Simulation summary

Sc2MnTeO8 [Cmmm] (no spin) was studied in DFT (LDA) (remark: doubtful: it includes the strain energy of another functional's geometry), where its energy difference ΔE with respect to the ferromagnetically initialised state equals 785.9 meV per Mn atom. Within DFT-PBEsol, KLiMnO₂ (potassium lithium manganese oxide) [C2/m] (spin polarization neglected) is found to have an energy difference ΔE with respect to the ferromagnetically initialised state of 1114 meV per Mn atom. Within TM, MnO₄ (manganese oxide) [P2/m] (AFM stacking of FM (001) layers) (remark: doubtful: it includes the strain energy of another functional's geometry) is found to have an energy difference ΔE with respect to the ferromagnetically initialised state of 266.8 meV per Mn atom. LaMnNSi [P4/nmm] (AFM stacking of FM (110) layers) was studied in HSE12 (remark: doubtful: it includes the strain energy of another functional's geometry), where its energy difference ΔE with respect to the ferromagnetically initialised state equals -157.5 meV per Mn atom. Mg₂MnWO₆ (magnesium manganese tungsten oxide) [P2₁/c] (spin polarization neglected) was studied in PBEsol+SOC (remark: doubtful: it includes the strain energy of another functional's geometry), where its energy difference ΔE with respect to the ferromagnetically initialised state equals 265.5 meV per Mn atom. MnPt₂Se₆ (manganese platinum selenide) [C2/m] (spin polarization neglected) was studied in rev-vdW-DF2, where its energy difference ΔE with respect to the ferromagnetically initialised state equals 993.2 meV per Mn atom. Mg2MnCl6 [C2/m] (spins alternating (010) planes) was studied in DFT (LDA) (remark: doubtful: it includes the strain energy of another functional's geometry), where its energy difference ΔE with respect to the ferromagnetically initialised state equals -3.15 meV per Mn atom. intermetallic Pd₈Mn [I4/mmm] (AFM stacking of FM (101) layers) was studied in DFT-r2SCAN (remark: doubtful: it includes the strain energy of another functional's geometry), where its energy difference ΔE with respect to the ferromagnetically initialised state equals 37.38 meV per Mn atom. Within DFT-HSE06, MnHg₃Se₄ (manganese mercury selenide) [P4̄3m] (spin polarization neglected) (remark: doubtful: it includes the strain energy of another functional's geometry) is found to have an energy difference ΔE with respect to the ferromagnetically initialised state of 4356 meV per Mn atom. MnPdPtO₆ (manganese palladium platinum oxide) [P3̄1c] (AFM stacking of FM (0001) layers) was studied in DFT-PBEsol (remark: doubtful: it includes the strain energy of another functional's geometry), where its energy difference ΔE with respect to the ferromagnetically initialised state equals 0.89 meV per Mn atom. CdMnSSe [Pmm2] (spin polarization neglected) was studied in DFT (LDA) (remark: doubtful: it includes the strain energy of another functional's geometry), where its energy difference ΔE with respect to the ferromagnetically initialised state equals 108.3 meV per Mn atom. intermetallic Cd₄MnPd₅ [P4/mmm] (AFM stacking of FM (001) layers) was studied in DFT-HSE06 (remark: doubtful), where its energy difference ΔE with respect to the ferromagnetically initialised state equals -16.95 meV per Mn atom. Within WC, LiGaMn₂O₆ (lithium gallium manganese oxide) [R3] (AFM stacking of FM (0001) layers) (remark: doubtful: it includes the strain energy of another functional's geometry) is found to have an energy difference ΔE with respect to the ferromagnetically initialised state of -8.08 meV per Mn atom. BaMn2PSb [I4mm] (no spin) was studied in WC (remark: doubtful: it includes the strain energy of another functional's geometry), where its energy difference ΔE with respect to the ferromagnetically initialised state equals 214.6 meV per Mn atom. ZrNbMn2 [I41/amd] (spins alternating (110) planes) was studied in BEEF-vdW (remark: doubtful: it includes the strain energy of another functional's geometry), where its energy difference ΔE with respect to the ferromagnetically initialised state equals 3.62 meV per Mn atom. Within r²SCAN-L, Na₂MnSnO₄ (sodium manganese tin oxide) [P2/m] (spin polarization neglected) (remark: doubtful: it includes the strain energy of another functional's geometry) is found to have an energy difference ΔE with respect to the ferromagnetically initialised state of 1715 meV per Mn atom.